{"compound": "rutile tin(IV) oxide", "system": "Zn–F defect pair (Zn_Sn–F_O), charge 0, spin 1/2, about Cs symmetry, nucleus: Sn with 6 O at 2.06 to 2.07 Å, 4.81 Å from the atom with the most spin, mean of 2 alike", "method": "r2SCAN on HSE06 geometries", "Voronoi atomic spin population ρ [electrons]": 0.000}
{"compound": "monoclinic HfO2", "space_group": "P21/c", "system": "W on Hf's site next to interstitial H, charge +1, spin 1, about C1 symmetry, nucleus: Hf with 7 O at 2.04 to 2.25 Å, 3.36 Å from the atom with the most spin, the lower in isotropic coupling's size of 2 such", "method": "r2SCAN on HSE06 geometries", "Voronoi atomic spin population ρ [electrons]": 0.005}
{"compound": "3C-carborundum", "space_group": "F-43m", "system": "Ni incorporated on the Si sublattice (Ni_Si), 3C polytype, charge 0, spin 1, about Cs symmetry, nucleus: Si with 4 C at 1.88 to 1.90 Å, 3.09 Å from the atom with the most spin", "method": "DD-PBE0 on HSE06 geometries", "Voronoi atomic spin population ρ [electrons]": 0.004}
{"compound": "hexagonal La2O3", "space_group": "P-3m1", "system": "Y on La's site next to Y on La's site, charge -1, spin 1/2, about C1 symmetry, nucleus: La with 7 O at 2.31 to 2.77 Å, 6.65 Å from the atom with the most spin", "method": "DD-PBE0 on HSE06 geometries", "remark": "the defect's images may have set the spin's place", "Voronoi atomic spin population ρ [electrons]": 0.005}
{"compound": "α-aluminum(III) oxide", "system": "Si–Cl defect pair (Si_Al–Cl_O), charge +1, spin 1/2, about C1 symmetry, nucleus: O with 1 Si at 1.72 Å and 3 Al at 1.89 to 2.15 Å, 1.72 Å from the atom with the most spin", "method": "r2SCAN on HSE06 geometries", "remark": "this charge is never the stable one", "Voronoi atomic spin population ρ [electrons]": 0.043}
{"compound": "InP (indium monophosphide)", "system": "vacancy–Se defect pair (V_P–Se_P), charge +1, spin 1/2, about C1 symmetry, nucleus: P with 4 In at 2.55 to 2.56 Å, 2.56 Å from the atom with the most spin", "method": "r2SCAN on HSE06 geometries", "remark": "this charge is never the stable one", "Voronoi atomic spin population ρ [electrons]": 0.055}
{"compound": "diamond cubic Si", "space_group": "Fd-3m", "system": "Au on Si's site next to interstitial Fe, charge +1, spin 1, about Cs symmetry, nucleus: Si with 4 Si at 2.35 to 2.36 Å, 4.94 Å from the atom with the most spin", "method": "PBEsol on HSE06 geometries", "remark": "another electronic state than HSE06's; may be spin-contaminated", "Voronoi atomic spin population ρ [electrons]": -0.005}
{"compound": "HfSiO4 (hafnium(IV) silicate)", "space_group": "I41/amd", "system": "P–La defect pair (P_Si–La_Hf), charge +1, spin 1/2, about C2v symmetry, nucleus: La with 8 O at 2.29 to 2.49 Å, part of the defect, 2.43 Å from the atom with the most spin", "method": "r2SCAN on HSE06 geometries", "remark": "not a gapped ground state in this method", "Voronoi atomic spin population ρ [electrons]": 0.022}
{"compound": "Ge (germanium)", "system": "N–vacancy pair (V_Ge–N_Ge), at the measured lattice, charge -2, spin 1/2, about Cs symmetry, nucleus: Ge with 3 Ge at 2.48 to 2.53 Å, with the most spin, mean of 2 alike", "method": "DD-PBE0 on HSE06 geometries", "remark": "probably depends on the cell's size; sensitive to the k-mesh", "Voronoi atomic spin population ρ [electrons]": 0.141}
{"compound": "α-quartz silicon(IV) oxide", "system": "O–S defect pair (O_i–S_O), charge +1, spin 1/2, about C1 symmetry, nucleus: Si with 4 O at 1.58 to 1.69 Å, 2.82 Å from the atom with the most spin", "method": "r2SCAN on HSE06 geometries", "Voronoi atomic spin population ρ [electrons]": 0.002}
{"compound": "HfZrO4 (hafnium zirconate)", "space_group": "Pc", "system": "Y–Y defect pair (Y_Zr–Y_Hf), polar orthorhombic phase, Hf and Zr in alternate (001) planes, charge -1, spin 1/2, about C1 symmetry, nucleus: Y with 8 O at 2.15 to 2.98 Å, part of the defect, 2.38 Å from the atom with the most spin", "method": "PBEsol on HSE06 geometries", "remark": "this charge is never the stable one", "Voronoi atomic spin population ρ [electrons]": -0.001}
{"compound": "monoclinic ZrO2", "space_group": "P21/c", "system": "Cl on O's site next to Sc on Zr's site, charge -1, spin 1/2, on the O site with 3 Zr at a mean 2.09 Å, about C1 symmetry, nucleus: Zr with 7 O at 2.05 to 2.30 Å, 5.6 Å from the atom with the most spin", "method": "hybrid DFT (HSE06)", "Voronoi atomic spin population ρ [electrons]": 0.005, "atomic s spin population ρ_s (PAW sphere) [electrons]": 0.001, "N_d↑ − N_d↓ in the atom's PAW sphere [electrons]": 0.004}